Simulation summary

Na$_{3}$ScNp$_{2}$Se$_{6}$ (C2/m); r²SCAN+rVV10; V/N 25 Å^3/atom
HfZrNi (Cm); DFT-r2SCAN; V/N 18 Å^3/atom